Simulation summary

Within GGA-PBEsol, a thin (110)-oriented layer of La₅AgZn₄ (~8 Å thick, outermost Ag replaced by Li) is found to have a computed bandgap of 0.00 eV. Within HSE06 hybrid DFT, cubic CdPb₃S₄ (space group Pm-3m) is found to have a computed bandgap of 0.00 eV. Within r2SCAN meta-GGA, the (11-20) surface of CsLiHgF6 (space group P312) (5.5 Å film) (remark: doubtful: the cells may differ in a second way, such as a distortion that only some of them made, so their differences needn't come from the stated change) is found to have a computed bandgap of 0.75 eV. monoclinic Au₂MgSiS₃Se (space group Cm) was studied in PBE0-1/3, where its computed bandgap equals 3.18 eV. monoclinic Mg₂CdSe₃(010) (space group Cc) (19.0 Å thick film) was studied in N12-SX, where its computed bandgap equals 3.13 eV. Within HSE06 hybrid DFT, the (010) surface of Ta2Se3 (space group P21/m) (6.7 Å film) is found to have a computed bandgap of 0.00 eV. Within HSE06 hybrid DFT, hexagonal Nb₄CuGaC₂(11-20) (space group P-6m2) (4.7 Å thick film) is found to have a computed bandgap of 0.00 eV. Within HSE06 hybrid DFT, tetragonal ordered Zr₀.₈Ti₀.₂Zn(110) (space group P4/mmm) (6.9 Å thick film) is found to have a computed bandgap of 0.00 eV. Within r2SCAN+rVV10, tetragonal Zr₂Ni₂Sn(100) (space group P4₂/mnm) (14.0 Å thick film) is found to have a computed bandgap of 0.00 eV. Within GGA-PBEsol, orthorhombic Ir₃Zn₂Ga(010) (space group Cmmm) (12.7 Å thick film) is found to have a computed bandgap of 0.00 eV. Sb4SiS8 (space group F-43m) was studied in MS2, where its computed bandgap equals 1.17 eV. monoclinic Cd₂HgTe₃ (space group Cc) was studied in HISS, where its computed bandgap equals 1.27 eV.